{"formula": "BaPdCuSi", "sg": "R3m", "xc": "PBEsol", "near-Fermi-level density of states (DOS, window half-width ≈ 0.2 eV) [states/eV per atom]": 0.430, "mean Fermi velocity ⟨v_F⟩ [10⁵ m/s]": 6.123, "Voigt–Reuss–Hill shear modulus [GPa]": 25.15, "Young's modulus (Voigt–Reuss–Hill average) [GPa]": 67.07, "elastic tensor component C11 [GPa]": 134.7, "elastic tensor component C12 [GPa]": 58.60}
{"formula": "orthorhombic lanthanum zirconium tantalum germanide La2ZrTaGe2", "sg": "#71", "case": "constrained to the La2HfZrGe2 lattice", "xc": "r2SCAN", "near-Fermi-level density of states (DOS, window half-width ≈ 0.2 eV) [states/eV per atom]": 1.271}
{"formula": "C15 NbCr2", "xc": "HISS", "near-Fermi-level density of states (DOS, window half-width ≈ 0.2 eV) [states/eV per atom]": 0.488}
{"formula": "tetragonal PdCuAsSe", "sg": "#129", "xc": "r2SCAN", "near-Fermi-level density of states (DOS, window half-width ≈ 0.2 eV) [states/eV per atom]": 0.321}
{"formula": "orthorhombic Ta-Zn-Al compound Ta2ZnAl", "sg": "#38", "case": "+2% biaxial strain parallel to (001)", "xc": "rev-vdW-DF2", "near-Fermi-level density of states (DOS, window half-width ≈ 0.2 eV) [states/eV per atom]": 0.484, "mean Fermi velocity ⟨v_F⟩ [10⁵ m/s]": 3.814}
{"formula": "Hf2ZrN", "sg": "Cmmm", "case": "+2.4% uniaxial strain along [010], other dimensions held", "xc": "r2SCAN", "near-Fermi-level density of states (DOS, window half-width ≈ 0.2 eV) [states/eV per atom]": 0.442, "mean Fermi velocity ⟨v_F⟩ [10⁵ m/s]": 4.039, "strain energy per atom [meV per atom]": 8.186, "stress along the uniaxial loading direction (positive for tension) [GPa]": 5.972}
{"formula": "tetragonal gold zinc tin telluride Au2ZnSnTe4", "sg": "#121", "case": "constrained to the Ag2ZnSnTe4 lattice", "xc": "r2SCAN+D3(BJ)-ATM", "near-Fermi-level density of states (DOS, window half-width ≈ 0.2 eV) [states/eV per atom]": 0.116}
{"formula": "HfPtNi2", "sg": "P4/mmm", "case": "on the lattice of HfPtPd2", "xc": "PBEsol", "near-Fermi-level density of states (DOS, window half-width ≈ 0.2 eV) [states/eV per atom]": 0.394, "mean Fermi velocity ⟨v_F⟩ [10⁵ m/s]": 2.176, "largest local magnetic moment (spin contribution) [μB]": 0.000}
{"formula": "LuNi2Si2", "sg": "I4/mmm", "case": "+2% uniaxial strain along [100], other dimensions held", "xc": "HSE06", "near-Fermi-level density of states (DOS, window half-width ≈ 0.2 eV) [states/eV per atom]": 0.398, "strain energy per atom [meV per atom]": 4.258, "stress along the uniaxial loading direction (positive for tension) [GPa]": 4.705}
{"formula": "TaV2Mo3", "sg": "Cmmm", "xc": "optB86b-vdW", "near-Fermi-level density of states (DOS, window half-width ≈ 0.2 eV) [states/eV per atom]": 0.661}
{"formula": "tetragonal lanthanum iron nickel silicide LaFeNiSi2", "sg": "#119", "xc": "TM", "near-Fermi-level density of states (DOS, window half-width ≈ 0.2 eV) [states/eV per atom]": 0.672}
{"formula": "tetragonal Zr-Ni-Al compound ZrNi6Al", "sg": "#123", "case": "+1.5% biaxial strain parallel to (110)", "xc": "r2SCAN", "near-Fermi-level density of states (DOS, window half-width ≈ 0.2 eV) [states/eV per atom]": 0.728, "strain energy per atom [meV per atom]": 5.716, "mean biaxial stress (tension positive) [GPa]": 4.968}
{"formula": "HfIrCoAl", "sg": "F-43m", "xc": "PBEsol", "near-Fermi-level density of states (DOS, window half-width ≈ 0.2 eV) [states/eV per atom]": 0.382, "mean Fermi velocity ⟨v_F⟩ [10⁵ m/s]": 3.837, "spin polarisation near the Fermi level [%]": 48.37, "Voigt–Reuss–Hill shear modulus [GPa]": 82.49, "Young's modulus (Voigt–Reuss–Hill average) [GPa]": 218.4, "elastic tensor component C11 [GPa]": 282.5}
{"formula": "orthorhombic Mg-Pd compound MgPd5", "sg": "#65", "case": "+1.2% biaxial strain parallel to (001)", "xc": "rMS-RPBEl", "near-Fermi-level density of states (DOS, window half-width ≈ 0.2 eV) [states/eV per atom]": 1.011, "strain energy per atom [meV per atom]": 2.008, "mean biaxial stress (tension positive) [GPa]": 1.630}
{"formula": "hexagonal iridium antimonide IrSb", "sg": "#194", "xc": "MS1", "near-Fermi-level density of states (DOS, window half-width ≈ 0.2 eV) [states/eV per atom]": 0.450, "mean Fermi velocity ⟨v_F⟩ [10⁵ m/s]": 8.141}
{"formula": "orthorhombic W6B3C", "sg": "#38", "xc": "r2SCAN", "near-Fermi-level density of states (DOS, window half-width ≈ 0.2 eV) [states/eV per atom]": 0.474}
{"formula": "Hf2FeCu", "sg": "Fm-3m", "xc": "PBEsol", "near-Fermi-level density of states (DOS, window half-width ≈ 0.2 eV) [states/eV per atom]": 0.707, "mean Fermi velocity ⟨v_F⟩ [10⁵ m/s]": 3.472, "spin polarisation near the Fermi level [%]": 15.39, "Voigt–Reuss–Hill shear modulus [GPa]": 51.54, "Young's modulus (Voigt–Reuss–Hill average) [GPa]": 139.6, "elastic tensor component C11 [GPa]": 217.2}
{"formula": "A15 Zr3Sn", "xc": "HSE12", "near-Fermi-level density of states (DOS, window half-width ≈ 0.2 eV) [states/eV per atom]": 1.044}
{"formula": "orthorhombic chromium boride CrB4", "sg": "#71", "case": "(001) plane strained biaxially by +1.6%, remaining dimensions unchanged", "xc": "r2SCAN", "near-Fermi-level density of states (DOS, window half-width ≈ 0.2 eV) [states/eV per atom]": 0.124, "strain energy per atom [meV per atom]": 7.622, "mean biaxial stress (tension positive) [GPa]": 9.917}
{"formula": "Sr3InO", "sg": "Pm-3m", "xc": "optB88-vdW", "near-Fermi-level density of states (DOS, window half-width ≈ 0.2 eV) [states/eV per atom]": 0.975}
{"formula": "Sn2GeSi2", "sg": "R-3m", "xc": "mBEEF", "near-Fermi-level density of states (DOS, window half-width ≈ 0.2 eV) [states/eV per atom]": 0.079}
{"formula": "trigonal Ti4Si2CN", "sg": "#164", "xc": "LDA", "near-Fermi-level density of states (DOS, window half-width ≈ 0.2 eV) [states/eV per atom]": 0.393}
{"formula": "orthorhombic Ti-Mo-Pt-Cu compound TiMoPtCu", "sg": "#47", "xc": "r2SCAN", "near-Fermi-level density of states (DOS, window half-width ≈ 0.2 eV) [states/eV per atom]": 0.689, "mean Fermi velocity ⟨v_F⟩ [10⁵ m/s]": 4.111, "intraband plasma frequency ω_p (isotropic average) [eV]": 5.510, "product of resistivity and electron mean free path, averaged over directions [10⁻¹⁶ Ω m²]": 8.761}
{"formula": "trigonal indium tin selenide InSnSe3", "sg": "#162", "xc": "rVV10", "near-Fermi-level density of states (DOS, window half-width ≈ 0.2 eV) [states/eV per atom]": 0.085, "Voigt–Reuss–Hill shear modulus [GPa]": 10.17, "Young's modulus (Voigt–Reuss–Hill average) [GPa]": 27.40, "elastic tensor component C11 [GPa]": 76.13, "elastic tensor component C12 [GPa]": 28.79, "elastic tensor component C13 [GPa]": 13.20}